Calculated properties

According to LDA, InBN2 (P3m1) has a lowest Γ-point phonon frequency excluding acoustic modes (imaginary reported as negative) of 187.8 cm-1.

According to LDA, intermetallic MnCoNi (P3m1) ((0001) in-plane biaxial strain of -3%) has a calculated energy band gap of 0.00 eV.

According to HSE, Pb2Sn2Se3S (I4/mmm) (at 1.5 GPa) has a calculated energy band gap of 0.00 eV.

At the r²SCAN+D4 level, In2PAs (I-42d) (ε = +1.5% along [001], all other strain components zero) shows an E_strain of 1.710 meV atom⁻¹ and an applied uniaxial stress (σ > 0 for tension) of 1.355 GPa.

At the SevenNet-l3i5 (machine-learned potential) level, LiIr2Tl (P63/mmc) shows a mean atomic volume of 17.1 Å3/atom.

Experimentally, WO3 (monoclinic, P21/c) has a band gap of 2.79 eV (powder, sheet-like crystals with predominant {002} facets). According to HSE06@PBE, tetragonal tungstia (P4/ncc) has a calculated energy band gap of 2.38 eV.

At the PET-OMat-S (machine-learned potential) level, RbGe2AsBr2 (P-6m2) shows a formation energy per atom of -0.61 eV/atom.

According to rev-vdW-DF2, Ge2VSbTe5 (P3m1) has a formation energy per atom of -0.11 eV/atom.

According to GGA-PBEsol, indium gallium aluminum sulfide (In2GaAlS6) (P-6m2) (at a pressure of 1.5 GPa) has a mean atomic volume of 20.3 Å3/atom.

At the r²SCAN level, C15 HfNi2 shows a ν_H of 0.291, a polycrystalline longitudinal sound velocity of 5.132 km s⁻¹, a polycrystalline shear wave velocity of 2.785 km s⁻¹ and an elastic Debye temperature θ_D of 388.8 K.

At the GGA-PBE level, strontium copper oxide (SrCu2O2) (I4_1/amd) shows a lowest Γ-point phonon frequency excluding acoustic modes (imaginary reported as negative) of 55.72 cm-1, an ε_∞ (isotropic average) of 5.886 and a directionally averaged long-wavelength refractive index of 2.426.

At the PBE+U level, titanium nitride fluoride (TiNF) (F-43m) shows a mean atomic volume of 10.2 Å3/atom.